First-principles data

- unsaturated bond on a Ga atom bonded to three N atoms, close to the interface of SiO2 on the polar faces of Al0.25Ga0.75N, 0.6 Å into the Al0.25Ga0.75N from interface 1, the metal face, (0001), of Al0.25Ga0.75N against SiO2, total charge 0, reaction: among the atoms of Ga• + H2S, a step that breaks Ga-O and S-H and forms Al-S, Ga-O and O-H: HISS (remark: one path at one site in one model; not checked against measurements) reaction energy, ΔE -0.08 eV
- InP (F-43m) with Sb on 3.12% of the P sites (6.1×10²⁰ cm⁻³), periodic array of neutral dopants, at the undoped r2SCAN+rVV10 lattice, no spin-orbit coupling: r2SCAN (remark: not checked against measurements) root-mean-square matrix element for electron scattering by dopants, multiplied by the cell volume, at wavevector transfer 0.93 Å⁻¹ and 0.90 eV from the band edge 61 eV Å³
- amorphous HfO2 bearing 6.7 fluorine atoms per square nanometer, Si atom (bonded to N and 3 C; one of 2 alike) of intact adsorbed SiMe3(NHSiMe3), coverage 0.84 per nm²: HSE06 ΔSCF on r²SCAN+rVV10 geometries (remark: its lab check passed, but had no case like this; one small patch, and a learned potential made the glass; the surface is metastable, as it has a lower form) binding energy E_b of the silicon 2p3/2 level with respect to the vacuum level of the surface without adsorbates (calibrated to one measured line) 106.37 eV
- wurtzite GaN [P63mc], Pb on Ga's site, charge 0, spin 1/2, about C3v symmetry, nucleus: Ga with 4 N at 1.92 to 1.95 Å, 1.92 Å from the atom with the most spin, mean of 3 alike: PBEsol on HSE06 geometries ⁶⁹Ga quadrupolar coupling constant C_Q -6.65 MHz, site spin magnetisation (Voronoi-cell integration) 0.001 electrons
- S-for-anion substituted Pca21 Hf0.5Zr0.5O2, 1.56% of the anion sites, stress-free, one quasi-random Hf16Zr16O63S cell: r²SCAN+rVV10 effective coordination number (ECN) of Hf 6.7, mean bond length around Hf 2.136 Å, effective coordination number (ECN) of Zr 6.7, mean bond length around Zr 2.152 Å, effective coordination number (ECN) of O 3.4, mean bond length around O 2.141 Å
- Hf(MeCp)N adsorbed on Hf/N-terminated HfN(100): rev-vdW-DF2 intramolecular Hf–N bond length of the adsorbed species 1.93 Å
- amorphous Ga-Zn-O with Ga:Zn = 2:1, Ga atom (neighbours O at 1.84, 1.86 and 1.87 Å; H at 1.60 Å; nearest metal Zn at 3.06 Å; 1.6 Å from the defect) at an O vacancy holding one H (charge 0; as H on metal; the missing O was bonded to 2 Ga and 1 Zn; nearest metals Ga at 1.8 Å, Ga at 2.0 Å, Zn at 2.4 Å, Ga at 3.6 Å and Ga at 3.6 Å): LAK on r²SCAN geometries (remark: a learned potential made the glass; it may ionize in a larger cell; this form is never the stable one in HSE06) integrated s spin density within the atom's PAW sphere 0.037 electrons, α minus β p-electron population in the atom's PAW sphere 0.034 electrons, n_d↑ − n_d↓ in the atom's PAW sphere 0.002 electrons
- trimethylsilylated amorphous SiO2 (2.1 OSi(CH3)3 nm⁻², 2.1 OH nm⁻²), etch step (*O)3Si(OSi(CH3)3) + HF(g) + HF(g) → (*O)2SiF(OSi(CH3)3) + *OH + HF(g) (HF breaking the Si-O back bond, with a second HF as the proton's relay), at the Si that starts bonded to O at 1.60, O at 1.60, O at 1.66 and O at 1.66 Å, whose 1.66 Å bond breaks, 1.45 nm² cell: transition-state theory on rev-vdW-DF2//r²SCAN+rVV10 (remark: r2SCAN+rVV10 missed its lab check on barriers; one patch of a glass that a learned potential made; one site of one small amorphous model; the reference surface relaxed to a lower form) log₁₀[k(25 °C)/s⁻¹] for reaction from the adsorbed complex -1.3, log₁₀[k(250 °C)/s⁻¹] for reaction from the adsorbed complex 3.9, log₁₀[k(600 °C)/s⁻¹] for reaction from the adsorbed complex 6.7
- antipolar Pbca phase of ZrO2 with Ca and W substituted on 6.25% and 6.25% of the cation sites, respectively, stress-free, one quasi-random Zr28Ca2W2O64 cell: PBEsol (remark: not checked against measurements) energy referenced to the polar Pca21 structure -10.2 meV per formula unit
- F-43m GaSb containing 2.7×10²⁰ cm⁻³ of Si_Sb defects (1.56% of Sb sites), periodic array of neutral dopants, at the undoped r2SCAN+rVV10 lattice, no spin-orbit coupling: LAK on r²SCAN geometries (remark: the same calculation in HSE06 missed its lab check) upward shift of the absorption onset energy 0.313 eV, hole conductivity effective mass 0.313 m₀, unscreened plasma energy ħω_p 1.10 eV
- β-ZrF4(100) bearing one additional ZrF4 unit, ligand transfer F* + SiCl3(CH3) → Cl* + SiFCl2(CH3), which hands Cl to the added Zr atom (originally bonded to 6 F), 1.54 nm² cell: r²SCAN+rVV10 (remark: this method missed its lab check on barriers) activation energy E_a, referenced to the adsorbed state 0.61 eV, energy of the transition state relative to the isolated reactants 0.06 eV, activation energy of the reverse reaction, measured from the adsorbed products 0.88 eV, effective activation energy E_a,eff (largest uphill climb from any state to a later one, desorption included) 0.76 eV
- HfZrO4 (HZO) [Pc, #7], (H_i–Sc_Hf) defect complex, net spin 0 μB at charge 0 and 1 μB at charge -1: HSE06 (remark: one charge is never the lowest (negative U); such energies were too low in their lab check) vertical photoionisation energy for electron release from charge state -1 1.33 eV